r²SCAN predicts that the (111) facet of PdMg<sub>6</sub> in Cmcm, No. 63 has a workfunction of 3.77 eV.
r²SCAN predicts that the (100) facet of Cr3Si-type V<sub>3</sub>Ge has a workfunction of 3.83 eV.